Computed values

crystal; symmetry; system; theory; remark; result
Au6CuAl2; Fmmm; (010)-oriented surface, 11.2 Å thick layer; WC; -; work function 4.70 eV
WV2IrO8; Imm2; (100) surface, 9.8 Å film; HISS; -; largest spin moment on one atom 1.625 μB
BaSrBiSbO6; R3; substitutional Pb on the Bi site, on 1 of 4 sublattice sites; r²SCAN; doubtful; net spin moment of the cell 0.926 μB
Y2ScCu3; P4/mmm; (101)-oriented surface, 15.9 Å thick layer; SevenNet-l3i5 (machine-learned potential); -; surface energy 1.10 J/m²
Sc4TeSe3; Pmmm; neutral interstitial O atom, 32 atoms/cell; HSE06; doubtful: the average over energy may be far from the value at the Fermi level itself, and can even change the other way; density of states within about 0.4 eV of the Fermi level 0.470 states/eV per atom
HfZr2Fe7Co2; C2; -; PET-OMat-S (machine-learned potential); -; bulk modulus 112 GPa
NbGeAs; P4/nmm; (100)-oriented surface, 8.9 Å thick layer; r²SCAN; -; surface energy 1.61 J/m²
NaCl-type YSe; -; substitutional S on the Se site, on 1 of 27 sublattice sites; PBEsol; -; density of states within about 0.4 eV of the Fermi level 0.447 states/eV per atom
Hf2Ti3Ge4; P2_1/c; (010)-oriented surface, 6.8 Å thick layer; HSE06; -; work function 3.31 eV
Co2Cu5; C2/m; (001) surface, 7.6 Å film; r²SCAN; -; net magnetic moment 0.58 μB per atom
La4AlGa3O12; P-1; -; PBEsol; -; static dielectric constant 27.7
Gd2Pd6In; P-3m1; -; PBEsol; -; volume 18.5 Å³ per atom
SrRh2Ga2; Cmme; substitutional Si on the Ga site (4-fold site), on 1 of 12 sublattice sites; r²SCAN; -; substitution energy -0.26 eV
VCo3Si5; I-4m2; substitutional Ni on the Co site (next to 8 Si), on 1 of 12 sublattice sites; HSE06; -; substitution energy -0.71 eV
Nb2Co2In; P4/mbm; (100)-oriented surface, 7.0 Å thick layer; PBEsol; -; work function 4.13 eV
Ta5Mo4Co; P4/mmm; (110)-oriented surface, 6.8 Å thick layer; PBEsol; -; "density of states within about 0.2 eV of the Fermi level 1.051 states/eV per atom; spin polarisation near the Fermi level -2.27 %; largest spin moment on one atom 0.938 μB"
Ba5Zn4Ga; P4/mmm; -; PBEsol; -; volume 31.8 Å³ per atom
CaLa4Te5; I4/mmm; neutral La-on-Te antisite defect (next to 4 Ca and 2 La), 50-atom cell, chemical potentials of the pure elements; PBEsol; -; formation energy 5.76 eV
Sr4SnO6; R-3c; -; optPBE-vdW; -; mean electron effective mass 0.35 electron masses
At2Br; C2; sheet, 2 monolayers; TASK; -; ionization potential 6.20 eV
Co7NiSiGe3; Pm; substitutional Ga on the Ge site (site 3 of 3), on 1 of 6 sublattice sites; PBEsol; -; substitution energy 0.20 eV
AlB2-type MgB2; -; substitutional Sc on the Mg site, on 1 of 24 sublattice sites; BEEF-vdW; -; density of states within about 0.4 eV of the Fermi level 0.221 states/eV per atom
CaNbSi2O7; C2; neutral O self-interstitial, 33 atoms/cell; PBEsol; -; density of states within about 0.4 eV of the Fermi level 0.424 states/eV per atom
AuBiO2; -; (001) film, about 12 Å thick, orientation given in the ordered crystal's axes, with antimony in place of the outermost bismuth; PBEsol; -; electron affinity 3.78 eV
Sb3Te2; R-3m; substitutional P on the Te site, on 1 of 26 sublattice sites; PBEsol; -; density of states within about 0.4 eV of the Fermi level 0.513 states/eV per atom
ZrWGe; Pnma; (001)-oriented surface, 12.4 Å thick layer; HSEsol+SOC; doubtful: it includes the strain energy of another functional's geometry; surface energy 2.65 J/m²
Y6NiSiGe; P-6; -; HSE06; -; volume 25.1 Å³ per atom
BeFeSi; I4mm; -; SevenNet-0 (machine-learned potential); -; volume 9.9 Å³ per atom
In5Ga3Te4Se4; Cm; neutral In-site vacancy (site 5 of 5), 48 atoms/cell; HSE06+D3(BJ); -; "calculated widest gap near the Fermi level 0.584 eV; calculated gap between filled and empty levels 0.000 eV; largest spin moment on one atom 0.280 μB"
TaWMoSi6; I4mm; neutral Si-site vacancy (next to 1 Mo, 5 Si and 4 W), 36 atoms/cell; r²SCAN; -; density of states within about 0.4 eV of the Fermi level 0.295 states/eV per atom
GaSiSn2Bi2; Pm; -; HSE12s; -; volume 25.7 Å³ per atom
WAlO4; Cmmm; -; optB86b-vdW; -; density of states within about 0.2 eV of the Fermi level 0.201 states/eV per atom